Calculated properties

Calculations on ordered KLiTe<sub>0.5</sub>S<sub>0.5</sub> in Imma with PET-OMAD-S (machine-learned potential) yield a bulk modulus of 21 GPa. With GGA-PBEsol, we obtain for Li<sub>2</sub>AlZn in F-43m (1 + 1 superlattice) a bulk modulus of 50 GPa. Calculations on GaAl<sub>2</sub>As<sub>2</sub>Sb in I-4m2 with PET-OMAD-S+D3(BJ) (machine-learned potential) yield a bulk modulus of 64 GPa. Calculations on LiF in Fm-3m (at 5 GPa) with GGA-PBEsol yield a bulk modulus of 95 GPa. In experiments on LiF (Fm-3m) at ambient pressure, the bulk modulus is 66.5 GPa (isothermal, static compression).